Formula, Symmetry, Case, Functional, Remark, Result, expt.
InSnAsSe, R3m, "temperature: 300, bands: hse06, carriers: electrons, doping: 19", "AMSET without the carriers' screening of phonons (r2SCAN's bands fitted to HSE06's, with spin-orbit coupling)", -, "Seebeck coefficient calculated with AMSET at 300 K and an electron concentration of 10¹⁹ cm⁻³ -274 μV/K; maximum n-type power factor at 300 K (AMSET) 27.1 μW/(cm K²); AMSET power factor at 300 K and optimal electron doping along the most favourable axis 32.4 μW/(cm K²); best-to-worst-axis S²σ ratio at 300 K from AMSET, at the electron concentration that maximizes the best-axis S²σ 1.3; maximum figure of merit zT under electron doping at 300 K using an assumed lattice thermal conductivity 0.54", -
MnTiGeO5, Pnma, -, r2SCAN+U, -, D_calc 4.28 g/cm³; decomposition energy ΔEd (compound minus competing phases) 17 meV/atom, -
Na12Sr2Ca(CN2)9, P-3m1, -, r2SCAN, -, D_calc 2.50 g/cm³; decomposition energy ΔEd (compound minus competing phases) -6 meV/atom; cohesive energy 4.84 eV atom⁻¹, -
Sc2MgTiB4N2, R-3m, -, r2SCAN, -, magnetic moment 0.00 μB per atom, -
GaAl4P5 (gallium aluminum phosphide), Cmc21, "temperature: 300, grain: 20", "Boltzmann equation in PET-MAD, on a structure that the potential relaxed and DFT didn't", -, "average lattice thermal conductivity at 300 K for a grain size of 20 nm (BTE, machine-learning potential) 6.72 W/(m·K)", -
Mg2InSbTe2, P63mc, -, "G0W0@r2SCAN, with spin-orbit coupling where it matters, averaged at 300 K, over all directions", -, average effective mass of holes in one-shot GW 0.23 m_e, -
NbTeI3, P2/c, "temperature: 600, bands: hse06, carriers: electrons, doping: 19", "AMSET without the carriers' screening of phonons (r2SCAN's bands fitted to HSE06's, with spin-orbit coupling)", -, ratio of POP to total scattering rate for electrons in the pristine crystal at T = 600 K 80 %; polar optical phonon scattering rate of electrons in the pure crystal at 600 K 258.7 per ps; Seebeck coefficient calculated with AMSET at 600 K and an electron concentration of 10¹⁹ cm⁻³ -473 μV/K, -
TiW2C3 (titanium tungsten carbide), P-3m1, -, r2SCAN, -, atomic volume 10.3 Å³ per atom, -
Ti4N3 (titanium nitride), C2/m, (201) facet, r2SCAN, -, vacuum work function 3.35 eV, -
CaCrP2O7, Cc, -, r2SCAN+U, -, D_calc 3.27 g/cm³; decomposition energy ΔEd (compound minus competing phases) 43 meV/atom, -
CsSi2, P-3m1, -, optB86b-vdW, -, magnetic moment 0.00 μB per atom, -
Zn5As2S10, C222, -, r2SCAN, -, formation energy -0.52 eV atom⁻¹, -
Sr2Mn2OSe2F2, I4/mmm, -, Boltzmann equation in the hybrid HSE06, without scattering by spins, ratio of the largest to the smallest principal lattice thermal conductivity at 300 K calculated with the HSE06 hybrid functional 2; HSE06 lattice thermal conductivity along the least conductive direction at 300 K 1.02 W/(m·K); direction-averaged lattice thermal conductivity κ_lat at 300 K from the HSE06 phonon BTE 1.69 W/(m·K), -
3R-WS2, R3m, -, Boltzmann equation in r2SCAN+rVV10, -, "wave-like tunneling fraction of the lattice thermal conductivity at 300 K from the Boltzmann transport equation with r2SCAN 0.00 %; anisotropy factor κ_lat(max)/κ_lat(min) at T = 300 K from the BTE with the r2SCAN meta-GGA 73.64; lowest directional κL at 300 K (r2SCAN, phonon BTE) 2.68 W/(m·K); mean relative spectral width of the phonon modes at 300 K from Boltzmann transport theory at the r²SCAN level 0.10 %; average κ_lat (r2SCAN+vdW, 300 K) 132.7 W/(m·K)", WS2 (P63/mmc): thermal conductivity 53 W/(m K) (bilayer)
MgAl2SiAs4 (010) surface, Pmn21, -, r2SCAN, -, specific surface energy 0.68 J m⁻², -
K2Mn2VO4(AsO4), R3, -, r2SCAN+U, -, atomic volume 15.9 Å³ per atom, -
CS2, I-42d, -, HSE06, -, magnetic moment 0.00 μB per atom, -
intermetallic Ba3AuSn22, R3m, -, r2SCAN, -, formation energy -0.18 eV atom⁻¹, -
WAs6O12, R-3, -, r2SCAN, -, D_calc 4.68 g/cm³; decomposition energy ΔEd (compound minus competing phases) 103 meV/atom; cohesive energy 4.50 eV atom⁻¹, -
Sc11ZrO16 (scandium zirconium oxide), I4/mmm, -, r2SCAN, -, theoretical bandgap 0.00 eV, -
Hf2S (hafnium sulfide), P63/mmc, -, r2SCAN, -, D_calc 11.13 g/cm³; decomposition energy ΔEd (compound minus competing phases) -43 meV/atom; density of states at the Fermi energy 0.37 per eV per atom, density 11 g/cm³ (x-ray)
MgZnSi (magnesium zinc silicide), Cmmm, -, r2SCAN, -, theoretical bandgap 0.00 eV, -
Re5Al3, P4/mmm, (110) surface, r2SCAN, -, vacuum work function 4.61 eV, -
La3BiS6 (lanthanum bismuth sulfide), R-3, -, "PBEsol, with HSE06's band energies", -, "percentage of hole resistivity due to acoustic phonon scattering (rounded to the nearest 5%) 0.00 %; τm (holes) 6 fs; mobility of holes in the c direction for tetragonal, trigonal or hexagonal symmetry 10 cm² V⁻¹ s⁻¹; μp along the axis of maximum hole mobility, from full matrix elements 10 cm² V⁻¹ s⁻¹; magnitude of the thermoelectric power α for hole doping of 10¹⁸ cm⁻³ within that model 570 μV/K; hole density-of-states effective mass (HSE06 bands) 2.66 m_e", -
MgCoGe (magnesium cobalt germanide), P4/nmm, -, r2SCAN, -, bulk resistivity at room temperature 17.2 μΩ·cm, -
SrCaCo2N2 (strontium calcium cobalt nitride), Pmma, temperature: 300, "Boltzmann equation in PET-OMat, on a structure that the potential relaxed and DFT didn't", -, "relative weight of the Wigner coherence term in κ_lat at 300 K (BTE with an ML interatomic potential) 1.62 %; fraction of the scattering of heat-carrying phonons arising from four-phonon (4ph) processes at 300 K in a Boltzmann transport calculation with a machine learning interatomic potential (MLIP) 12.4 %; Λ at κ_cum/κL = 0.5 (MLP-based phonon BTE, 300 K) 23.8 nm; MLIP lattice thermal conductivity in the a direction at 300 K from the phonon BTE 5.81 W/(m·K); lattice contribution to the thermal conductivity along b at 300 K (Boltzmann transport, ML interatomic potential) 45.96 W/(m·K); phonon thermal conductivity along the c axis at 300 K from the BTE with an ML potential 4.16 W/(m·K)", -
Ti2MoC2O, P63/mmc, -, PBEsol, -, modulus of elasticity in shear 162 GPa; elastic modulus (E) 408 GPa, -
AgTe2 (silver telluride), P-3m1, -, r2SCAN+D4, -, atomic volume 26.3 Å³ per atom, -
HfVO4 (hafnium vanadium oxide), Pca21, -, r2SCAN+U, the magnetic order is undecided, largest local moment 0.78 μB; magnetisation μ0M 0.18 T; FM stabilisation energy against the most favourable competing order 0.0 meV per magnetic atom, -
CaY3Se4 (calcium yttrium selenide), Pm-3m, -, r2SCAN, -, bulk modulus 76 GPa, -
Ge2SiO6, P42/mnm, temperature: 300, r2SCAN, -, κL along c at 300 K (r2SCAN-BTE) 42.40 W/(m·K), -
Cu3Si2 (copper silicide), R-3m, -, r2SCAN, -, modulus of elasticity in shear 54 GPa; elastic modulus (E) 143 GPa, -